DFT results

Crystal & Symmetry & Case & Method & Result \\
\hline
tetraarsenic triselenide & R-3m & at 4.5 GPa & vdW-DF-cx & V/N 21.6 Å³ per atom \\
ZrOsGe & P-62m & - & r²SCAN & DOS near E_F (about ±0.2 eV) 0.427 states/eV per atom \\